HISS gives oxygen vacancy near the a-SiO2/a-InGaZnO4 interface (site with 1 Ga, 1 In and 1 Zn neighbors in amorphous InGaZnO4, 3.1 Å away from interface 2) (remark: one site in one model; shallow levels aren't counted; a lower structure may be missing) a stable charge with the Fermi level at the VBM of amorphous InGaZnO4 of 2 e and a stable charge with the Fermi level at the CBM of amorphous InGaZnO4 of 0.00 e.
r2SCAN predicts that a Ga vacancy with added H near the interface of amorphous Al2O3 on amorphous InGaZnO4 (2.2 Å into the amorphous InGaZnO4 from interface 1) (remark: one site in one model; shallow levels aren't counted; the passivant doesn't stay bonded at the defect; includes a wider rearrangement of the stack; its depth differs with its charge) has a stable charge with the Fermi level at the VBM of amorphous InGaZnO4 of 4 e and a stable charge with the Fermi level at the CBM of amorphous InGaZnO4 of -2 e.